compound; symmetry; method; volume [Å³ per atom]
Na₆IF₁₂; R3̄; r²SCAN; 15
K3AcSb2Se6; C2/m; r²SCAN+rVV10; 31
Ti₅MoMn₆; Immm; r²SCAN; 13
D019 La₃Al; -; r²SCAN; 31
CaMg2In9; P4/mmm; r²SCAN; 25
FeAlTeO₆; P3̄1c; r²SCAN+U; 10
NbRh8; I4/mmm; r²SCAN; 14
Pd5CuZn2; Pbam; r²SCAN; 14
Sr2AgAl3; Cm; r²SCAN; 25
Y₂ScCu₃; P4/mmm; r²SCAN; 19
Mn₂IrTe₆; P3̄1m; r²SCAN+rVV10; 26
Y₄Zn₅Ge₆; Cmc2₁; r²SCAN; 20
CsHoMgCl₆; P312; r²SCAN+rVV10; 33
PdPtB; Pmn2₁; r²SCAN; 13
Sr₂Ca₄Sb₃F₂; I4/mmm; r²SCAN+rVV10; 27
TiTa₂Al₂; P4/mbm; r²SCAN; 17